Computed values

scalar-relativistic LDA gives an isolated neutral H–Ti atom pair (lowest state found, E(AB) − E(A) − E(B)) (remark: not checked against measurements) an interaction energy (0.6 Å apart) of 37.79 eV, an interaction energy (0.7 Å apart) of 22.13 eV, an interaction energy (0.8 Å apart) of 13.07 eV, an interaction energy (0.9 Å apart) of 7.478 eV, an interaction energy (1 Å apart) of 3.808 eV and an interaction energy (1.1 Å apart) of 1.349 eV.

scalar-relativistic ωB97M-V gives an isolated pair of neutral In and W atoms (lowest electronic state found, relative to the separate atoms) (remark: not checked against measurements; lacks spin-orbit coupling, which matters here) an interaction energy (1.1 Å apart) of 176.4 eV, an interaction energy (1.2 Å apart) of 116.2 eV, an interaction energy (1.3 Å apart) of 77.40 eV, an interaction energy (1.4 Å apart) of 51.40 eV, an interaction energy (1.5 Å apart) of 34.10 eV and an interaction energy (1.6 Å apart) of 22.61 eV.

scalar-relativistic CCSD(T) predicts that an isolated neutral He–Te atom pair (lowest state found, E(AB) − E(A) − E(B)) (remark: not checked against measurements) has an interaction energy (0.8 Å apart) of 57.77 eV, an interaction energy (0.9 Å apart) of 35.86 eV, an interaction energy (1 Å apart) of 22.37 eV, an interaction energy (1.1 Å apart) of 14.10 eV, an interaction energy (1.2 Å apart) of 9.054 eV and an interaction energy (1.3 Å apart) of 5.975 eV.

scalar-relativistic r2SCAN gives an isolated neutral Cu–Pd atom pair (lowest state found, E(AB) − E(A) − E(B)) (remark: not checked against measurements) an interaction energy (2.2 Å apart) of -1.920 eV.